DFT results

## Cu4 Ti3 (space group I4/mmm), +2% biaxial strain in the (001) plane, other dimensions held
r2SCAN results
lowest Γ-point phonon frequency excluding acoustic modes (imaginary reported as negative): 110.8 cm⁻¹